## polar Pca2₁ phase of Hf$_{0.5}$Zr$_{0.5}$O$_2$ with 6.25 cat.% Sm and compensating vacancies on 1.56% of O sites, fully relaxed, one Hf$_{15}$Zr$_{15}$Sm$_2$O$_{63}$ SQS, lowest unconstrained polarization switching pathway found for 32 f.u.
r2SCAN+rVV10 results
remark: 4f levels left out
volume per cation site (at the transition state): 34.02 Å³
calculated band gap (at the transition state): 4.2 eV

## AlN (wurtzite), Lu content 8.33% of cation sites, (0001) film, -3% biaxial strain, Al$_{44}$Lu$_4$N$_{48}$ SQS cell, homogeneous polarization switching via the h-BN-like structure
r2SCAN+rVV10 results
volume per cation site (at the transition state): 19.06 Å³
c/a ratio (at the transition state): 1.533
calculated band gap (at the transition state): 3.5 eV

## polar Pca2₁ phase of ZrO$_2$ with 3.12 cat.% Ca and compensating vacancies on 1.56% of O sites, (001) layer under equibiaxial strain of -2%, one Zr$_{31}$CaO$_{63}$ special quasi-random cell, domain-wall-free switching with interchange of spacer and polar sublayers
r2SCAN+rVV10 results
volume per cation site (at the transition state): 33.17 Å³
calculated band gap (at the transition state): 4.1 eV

## wurtzite Al0.67Sc0.33N with Ga on 16.7% of the cation sites, (0001) film at +2% biaxial strain, one quasi-random Al24Sc16Ga8N48 cell
r2SCAN+rVV10 results
volume per cation site: 23.69 Å³
c/a ratio: 1.475
mean internal parameter u: 0.4047
mean in-plane stress (positive if tensile): 5.4 GPa

## Ge+Ti co-substituted Hf$_{0.5}$Zr$_{0.5}$O$_2$ with the tetragonal P42/nmc structure (cation-site fractions: 3.12% Ge, 3.12% Ti), σ = 0, single SQS configuration, Hf$_{15}$Zr$_{15}$GeTiO$_{64}$
r2SCAN+rVV10 results
volume per cation site: 33.23 Å³

## polar Pca2₁ Hf$_{0.5}$Zr$_{0.5}$O$_2$ with cation-site Ga and anion-site F fractions of 6.25% and 3.12% respectively, fully relaxed, one Hf$_{15}$Zr$_{15}$Ga$_2$O$_{62}$F$_2$ SQS, lowest unconstrained polarization switching pathway found for 32 f.u.
r2SCAN+rVV10 results
volume per cation site (at the transition state): 33.60 Å³
calculated band gap (at the transition state): 4.6 eV

## Al$_{0.75}$Sc$_{0.25}$N (wurtzite), Ga content 33.3% of cation sites, fully relaxed, one Al$_{20}$Ga$_{16}$Sc$_{12}$N$_{48}$ SQS, lowest unconstrained polarization switching pathway found for 48 f.u.
r2SCAN+rVV10 results
volume per cation site (at the transition state): 23.41 Å³
c/a ratio (at the transition state): 1.556
calculated band gap (at the transition state): 3.0 eV

## Hf$_{0.5}$Zr$_{0.5}$O$_2$ in the polar orthorhombic Pca2_1 structure with Al replacing 6.25% and Si replacing 3.12% of the cations, charge-balanced by vacancies on 1.56% of the O sites, 0 GPa, one Zr$_{15}$Hf$_{14}$Al$_2$SiO$_{63}$ quasirandom supercell, spatially uniform +P to −P switching, cross-plane oxygen motion through Pbcm
r2SCAN+rVV10 results
remark: the polar phase is strongly distorted
volume per cation site (at the transition state): 32.54 Å³
calculated band gap (at the transition state): 4.0 eV

## wurtzite AlN with Ca on 4.17% of the cation sites and V on 2.08% of the cation sites, stress-free, one quasi-random Al45Ca2VN48 cell, uniform polarization reversal through the layered hexagonal structure
r2SCAN+rVV10 results
volume per cation site (at the transition state): 20.11 Å³
c/a ratio (at the transition state): 1.299
calculated band gap (at the transition state): 0.8 eV

## polar orthorhombic (Pca21) Hf0.5Zr0.5O2 with Mg on 3.12% of the cation sites and compensating vacancies on 1.56% of the O sites, (001) film at -2% biaxial strain, one quasi-random Zr16Hf15MgO63 cell, uniform polarization reversal through the tetragonal structure
r2SCAN+rVV10 results
volume per cation site (at the transition state): 32.54 Å³
calculated band gap (at the transition state): 4.5 eV

## layered hexagonal ZnO doped with 25 cat% Cd, held flat, σ = 0, single SQS configuration, Zn$_{36}$Cd$_{12}$O$_{48}$
r2SCAN+rVV10 results
volume per cation site: 24.29 Å³
c/a ratio: 1.297

## Gd- and Ta-codoped o-ZrO$_2$ (Pca2₁), Gd at 6.25% and Ta at 6.25% of the cation sublattice, stress-free, one SQS (Zr$_{28}$Gd$_2$Ta$_2$O$_{64}$), homogeneous switching, polar layers become spacers and spacers become polar
r2SCAN+rVV10 results
remark: 4f levels left out
volume per cation site (at the transition state): 34.25 Å³
calculated band gap (at the transition state): 4.3 eV

## polar Pca2₁ phase of HfO$_2$ with 3.12 cat.% Ba and compensating vacancies on 1.56% of O sites, (111) layer under equibiaxial strain of -1%, one Hf$_{31}$BaO$_{63}$ special quasi-random cell, domain-wall-free switching with interchange of spacer and polar sublayers
r2SCAN+rVV10 results
remark: the band's highest image may be no saddle
volume per cation site (at the transition state): 34.02 Å³
calculated band gap (at the transition state): 4.6 eV

## antipolar Pbca ZrO$_2$ co-doped with 3.12% Y on the cation sublattice and 1.56% F on the anion sublattice, σ = 0, single SQS configuration, Zr$_{31}$YO$_{63}$F
r2SCAN+rVV10 results
volume per cation site: 33.83 Å³

## Zn-Zr co-doped h-BN-like AlN (12.5% Zn, 12.5% Zr of cation sites), constrained to be planar, σ = 0, single SQS configuration, Al$_{36}$Zn$_6$Zr$_6$N$_{48}$
r2SCAN+rVV10 results
volume per cation site: 21.14 Å³
c/a ratio: 1.283

## zinc blende AlN with Sb on 25% of the cation sites, stress-free, one quasi-random Al36Sb12N48 cell
r2SCAN+rVV10 results
volume per cation site: 23.69 Å³

## layered hexagonal (held flat) Al0.83Sc0.17N with Gd on 4.17% of the cation sites, stress-free, one quasi-random Al38Sc8Gd2N48 cell
r2SCAN+rVV10 results
volume per cation site: 21.32 Å³
c/a ratio: 1.266

## layered hexagonal GaN doped with 50 cat% Y, held flat, σ = 0, single SQS configuration, Ga$_{24}$Y$_{24}$N$_{48}$
r2SCAN+rVV10 results
volume per cation site: 28.09 Å³
c/a ratio: 1.322

## Mg and Si co-doped wurtzite GaN (12.5% and 12.5% of cation sites, respectively), σ = 0, single SQS configuration, Ga$_{36}$Mg$_6$Si$_6$N$_{48}$
r2SCAN+rVV10 results
volume per cation site: 22.34 Å³
c/a ratio: 1.623
mean internal parameter u: 0.3777

## t-phase (P42/nmc) Hf$_{0.5}$Zr$_{0.5}$O$_2$ with Gd and Sc dopants on 6.25% and 6.25% of the cation sites and compensating vacancies on 3.12% of the O sublattice, σ = 0, single SQS configuration, Hf$_{14}$Zr$_{14}$Gd$_2$Sc$_2$O$_{62}$
r2SCAN+rVV10 results
volume per cation site: 33.39 Å³

## Sn-doped non-polar orthorhombic HfO$_2$ (Pbcn), Sn on 3.12% of cation sites, 3.12% of O sites vacant and uncompensated, σ = 0, single SQS configuration, Hf$_{31}$SnO$_{62}$
r2SCAN+rVV10 results
volume per cation site: 36.31 Å³

## tetragonal (P42/nmc) HfO2 with Gd on 12.5% of the cation sites, Ti on 6.25% of the cation sites and compensating vacancies on 3.12% of the O sites, stress-free, one quasi-random Hf26Gd4Ti2O62 cell
r2SCAN+rVV10 results
remark: the tetragonal cell is distorted, and is tetragonal only on average; nearer to cubic than to tetragonal
volume per cation site: 33.47 Å³

## Al$_{0.67}$Sc$_{0.33}$N (wurtzite), B content 8.33% of cation sites, (0001) film, in-plane biaxial strain -1%, a single quasi-random Al$_{28}$Sc$_{16}$B$_4$N$_{48}$ configuration, best (lowest) unconstrained path found for reversing P in 48 f.u.
r2SCAN+rVV10 results
volume per cation site (at the transition state): 22.61 Å³
c/a ratio (at the transition state): 1.574
calculated band gap (at the transition state): 3.0 eV

## polar orthorhombic (Pca21) Hf0.5Zr0.5O2, (111) film at -3% biaxial strain, one quasi-random Hf16Zr16O64 cell
r2SCAN+rVV10 results
volume per cation site: 32.33 Å³
mean polar displacement of the anions from their fluorite sites: 0.306 Å
mean in-plane stress (positive if tensile): -13.8 GPa